DFT results

HfTiZn2 in Fm-3m / LDA / calculated band gap 0.00 eV
Zr3Ti in Pm-3m / PET-OMAD-S (machine-learned potential) / volume 20.9 Å³/atom
InGaAl2P2Sb2 in P2, -1.2% biaxial strain in the (001) plane / HSE06 / lattice constant a 5.818 Å / lattice constant b 5.864 Å / lattice constant c 5.977 Å / density 4.430 g/cm³ / mean distance to the nearest neighbour 2.486 Å / shortest distance from In to its first shell of neighbours 2.570 Å
Na2ZnPbSeS3 in Cm / SCAN / calculated band gap 0.54 eV